{"compound": "GaAlB2N4", "space_group": "Cm", "method": "PBE", "remark": "doubtful: it includes the strain energy of another functional's geometry", "E_form [eV per atom]": -0.74}
{"compound": "β-Si3N4", "system": "substitutional carbon impurity at the nitrogen site (site 1 of 2), 1 of 16 replaced", "method": "r2SCAN", "remark": "doubtful", "calculated widest DOS gap near the Fermi level E_F [eV]": 2.562, "measured": "undoped Si3N4 (amorphous): band gap = 5.0 eV (stoichiometric)"}
{"compound": "beta-PbO", "space_group": "Pbcm", "system": "sheet, 2 layers", "method": "PBE+D3(BJ)", "E_vac − E_CBM [eV]": 2.32}
{"compound": "monoclinic ordered Mg0.5Zn0.5SiN2", "space_group": "Pc, no. 7", "method": "PET-OMAD-S (machine-learned potential)", "cell volume per atom [A^3/atom]": 10.5}
{"compound": "monoclinic RuNiGeSi", "space_group": "P21, no. 4", "system": "(001)-oriented surface, 13.9 Å slab", "method": "PET-OMat-S (machine-learned potential)", "specific surface energy [J/m^2]": 1.75}
{"compound": "NaCl-type ScBi", "system": "(001)-oriented surface, 8.9 Å slab", "method": "PBEsol", "WF [eV]": 4.08}
{"compound": "face-centered cubic Ag", "system": "(111)-oriented surface, 4.8 Å slab", "method": "PBEsol", "remark": "doubtful: it includes the strain energy of another functional's geometry", "specific surface energy [J/m^2]": 1.02, "measured": "Ag (Fm-3m): mean surface energy = 1.14 J/m² (crystal-vapor)"}
{"compound": "zinc-blende GaAs", "space_group": "F-43m, no. 216", "system": "(110)-oriented surface, 10.0 Å slab", "method": "PBEsol+D3", "remark": "doubtful: it includes the strain energy of another functional's geometry", "specific surface energy [J/m^2]": 0.83, "measured": "surface energy = 0.86 J/m² (zinc-blende, (110) face)"}
{"compound": "hexagonal InAlS3", "space_group": "P63/mmc, no. 194", "system": "(10-10)-oriented surface, 13.5 Å slab", "method": "PBEsol", "E_vac − E_CBM [eV]": 4.68}
{"compound": "CoAgAs2", "space_group": "P-3m1", "method": "PBE", "a-axis lattice constant [Å]": 3.795, "c [Å]": 5.512, "crystal density [g/cm³]": 7.647, "⟨d_NN⟩ [Å]": 2.492, "shortest interatomic distance d_min [Å]": 2.404}
{"compound": "tetragonal VCoCu", "space_group": "I4mm, no. 107", "method": "MACE-MPA-0 (machine-learned potential)", "G_H [GPa]": 35.86, "Hill Young's modulus E_H [GPa]": 100.3, "elastic stiffness coefficient c11 [GPa]": 186.3, "elastic stiffness coefficient c12 [GPa]": 185.9, "elastic stiffness coefficient c13 [GPa]": 127.9, "elastic stiffness coefficient c33 [GPa]": 222.7}
{"compound": "orthorhombic Ga3P2As", "space_group": "Cmc21, no. 36", "method": "PBEsol", "cell volume per atom [A^3/atom]": 20.9}
{"compound": "trigonal ordered MoSe1.5Te0.5", "space_group": "P3m1, no. 156", "system": "neutral tellurium-site vacancy, 24-atom supercell, referenced to the pure elements", "method": "PBE+D3(BJ)", "formation enthalpy [eV]": 2.31}
{"compound": "Li4Zn4Sb3P", "space_group": "P-43m", "method": "PET-MAD-S 1.6 (machine-learned potential)", "E_form [eV per atom]": -0.48}
{"compound": "hexagonal Pt2CdSn", "space_group": "P-6m2, no. 187", "method": "LDA", "frequency of the lowest Γ-point optical mode (negative values denote imaginary frequencies) [cm⁻¹]": 107.8}
{"compound": "trigonal ordered W0.5Mo0.5Al5", "space_group": "P312, no. 149", "system": "neutral antisite molybdenum on the aluminum sublattice (site 2 of 5), cell size N_atoms = 48", "method": "PBEsol", "density of states within about 0.4 eV of the Fermi energy [states/eV per atom]": 0.269}
{"compound": "HgTe", "system": "film with its surfaces parallel to the (110) planes, film thickness ~14 Å", "method": "HSE06@PBE", "calculated band-gap energy [eV]": 0.73}
{"compound": "HfSe2", "system": "substitutional phosphorus impurity at the selenium site in a sheet, 3.12% P substitution", "method": "PBEsol", "density of states within about 0.4 eV of the Fermi energy [states/eV per atom]": 0.182}
{"compound": "Suzuki phase Na6MnCl8", "method": "r2SCAN+rVV10", "maximum spin magnetic moment on a single atom [Bohr magnetons]": 4.466}
{"compound": "ordered Hf0.25Zr0.75S3", "system": "two-dimensional structure", "method": "PBE", "calculated band-gap energy [eV]": 1.06}
{"compound": "orthorhombic K2NaAlP2", "space_group": "Ibam, no. 72", "method": "PBEsol", "remark": "doubtful: it includes the strain energy of another functional's geometry", "E_form [eV per atom]": -0.55}
{"compound": "monoclinic ordered Zr0.5Ti0.5AsBr", "space_group": "P2/m, no. 10", "system": "two-dimensional structure, layer count 1", "method": "PBE+D3(BJ)", "calculated band-gap energy [eV]": 0.00}
{"compound": "trigonal CaAl2Si2", "space_group": "P-3m1, no. 164", "system": "(11-20)-oriented surface, 8.3 Å slab", "method": "PBEsol", "VBM depth below vacuum [eV]": 3.92}
{"compound": "monoclinic Cu2AgTaS2Te2", "space_group": "P2, no. 3", "method": "PET-OMat-S (machine-learned potential)", "G_H [GPa]": 18.24, "Hill Young's modulus E_H [GPa]": 45.53, "frequency of the highest optical mode at Γ in the computed cell [cm⁻¹]": 388.6, "excess enthalpy over a mechanical mixture of Cmm2 Cu3TaS2Te2 and Cmm2 Ag3TaS2Te2 [meV atom⁻¹]": -9.626}